Calculated properties

Cu$_6$IrNb$_3$Ru$_6$ in No. 156
functional: r2SCAN
formation energy: -0.03 eV/atom

CoFe$_2$Hf$_6$N$_6$ in No. 69
functional: PET-OMat-S (machine-learned potential)
shear modulus (Hill average): 138.0 GPa
Young's modulus (Hill average): 347.6 GPa
highest zone-centre vibration of the computed cell: 608.5 cm⁻¹
energy of mixing from Hf2CoN2 and Hf2FeN2 in the I4/mmm structure: 1.830 meV/atom
Poisson's ratio (Hill average): 0.259
longitudinal speed of sound in a polycrystal: 5.827 km/s

NbPd4 in I4/m, (100) surface, 6.2 Å film
functional: SevenNet-l3i5 (machine-learned potential)
surface energy: 1.69 J/m2

NdO$_3$Sc in No. 62
functional: SCAN+rVV10
net magnetic moment: 0.60 μB/atom